Calculated properties

formula & symmetry & theory & result \\
\hline
Rb$_{2}$Te$_{2}$ & Pbam, no. 55 & r2SCAN+rVV10 & mass per unit volume 4.58 g/cc; formation energy with respect to competing phases -26 meV/atom; cohesive energy E$_{c}$ 2.70 eV atom⁻¹ \\
Lu$_{3}$Ir$_{2}$Ge$_{3}$ & Cmcm, no. 63 & DFT-PBE & mass per unit volume 12.05 g/cc; formation energy with respect to competing phases 0 meV/atom; cohesive energy E$_{c}$ 5.68 eV atom⁻¹; Fermi-level density of states 0.39 per eV per atom \\
LaNi$_{2}$As$_{2}$ & P4/nmm, no. 129 & DFT-r2SCAN & mass per unit volume 7.92 g/cc; cohesive energy E$_{c}$ 4.72 eV atom⁻¹; Fermi-level density of states 0.38 per eV per atom \\
ordered K$_{0.5}$Li$_{0.5}$MnO$_{2}$ & C2/m, no. 12 & r2SCAN+U+rVV10 & mass per unit volume 4.19 g/cc; formation energy with respect to competing phases 22 meV/atom \\